First-principles data

(2×1)-reconstructed Si(100) surface with each dimer atom capped by a single H, band of the twist of CH2 bonded to C and Si (mixed with the rock of CH3 bonded to C; the lower in wavenumber of 2 such; one mode per cell) at the reacting site after the step Si-H* + Si(nPr)Cl3 → Si-Si(nPr)Cl2* + HCl, simulation cell of 1.2 nm² / rev-vdW-DF2 (remark: not checked against measurements; the product may have lower forms) / infrared intensity (per cell, field normal to the surface): 3.1 km/mol
N + Na system (two neutral atoms in free space), pair energy minus the sum of the isolated-atom energies, lowest state found / scalar-relativistic Hartree-Fock (remark: not checked against measurements) / interaction energy (0.7 Å apart): 75.29 eV / interaction energy (0.8 Å apart): 48.04 eV / interaction energy (0.9 Å apart): 32.28 eV / interaction energy (1 Å apart): 22.78 eV / interaction energy (1.1 Å apart): 16.58 eV / interaction energy (1.2 Å apart): 12.27 eV